Q: What does r²SCAN with spin–orbit coupling give for rhombohedral CaCdCl6Li2 (space group R3)?
A: The valence spin splitting is 31 meV and the conduction spin splitting is 0.00 meV.

Task: estimate the r2SCAN result for trigonal Cu3Ga2Ni4 (space group P-3m1).
Answer: unscreened plasma energy of free electrons 5.25 eV, least unscreened plasma energy over polarisations 3.62 eV, lowest plasmon 14.96 eV, plasmonic quality −ε1/ε2 at 633 nm 0.48, sunlight absorbed by an opaque piece 35 % and daylight through a 10 nm film 33 %

Q: What does r2SCAN give for rhombohedral Ag2Al7Gd3 (space group R-3m)?
A: The elastic constant (C11) is 169 GPa, the elastic constant (C12) is 38.6 GPa, the elastic constant (C13) is 53.8 GPa, the elastic constant (C33) is 175 GPa, the elastic constant (C44) is 61.0 GPa and the elastic constant (C14) is -3.1 GPa.

Task: estimate the r²SCAN+U result for monoclinic Br6CeNaRb2 (space group P2_1/c).
Answer: formation energy -2.09 eV/atom

Q: What does r²SCAN+rVV10 shifted to the HSE06 gap give for Rb3Mg2HgCl9 (space group P-3m1)?
A: The refractive index at long wavelengths is 1.74, the electronic permittivity is 3.03, the refractive index at 589 nm is 1.77, the birefringence at long wavelengths is 0.001, the birefringence at 589 nm is 0.000 and the Abbe number is 32.

Task: estimate the r2SCAN result for trigonal F9K3Na2Ti (space group P-3m1).
Answer: quadrupole coupling size (Ti) 0.284 MHz and highest NQR line (Ti) 0.061 MHz

Task: estimate the r²SCAN+rVV10 shifted to the HSE06 gap result for triclinic C24H24MnN6O8S2 (space group P-1).
Answer: refractive index at long wavelengths 1.95, electronic permittivity 3.82, refractive index at 589 nm 2.17, birefringence at long wavelengths 0.747, birefringence at 589 nm 1.186 and onset of direct absorption at 1 per μm 2.49 eV

Q: What does r2SCAN give for HfMoCr (space group Imma)?
A: The log moment slope with log volume is 4.44 and the hydrostatic bulk modulus is 150 GPa.